DFT results

formula & symmetry & theory & ΔH_f [eV/atom] \\
\hline
Hf4Nb2In3C3 & C2/c, No. 15 & DFT-r2SCAN & -0.73 \\
Hf4CuGa3 & Pmm2, No. 25 & DFT-r2SCAN & -0.46 \\
LiSrSeCl & R-3m, No. 166 & r2SCAN+rVV10 & -2.19 \\
Y4PdSn3 & Pmm2, No. 25 & DFT-r2SCAN & -0.83 \\
ordered VW0.5Mo2.5 & I4/mmm, No. 139 & DFT-r2SCAN & -0.10 \\
RhIr2Te6 & C2/m, No. 12 & DFT-r2SCAN & -0.39 \\
ScAlSn & Cmcm & DFT-r2SCAN & -0.42 \\
TaFe2B2 & I4/mmm & DFT-r2SCAN & -0.45 \\
Co4RhIr & Immm, No. 71 & DFT-r2SCAN & 0.03 \\
C13H4F5N & P-1 & r2SCAN+rVV10 & -0.39 \\
Rb2GeTeO6 & R3, No. 146 & DFT-r2SCAN & -1.60 \\
Na2LiMnBr6 & P1, No. 1 & r2SCAN+U+rVV10 & -1.38 \\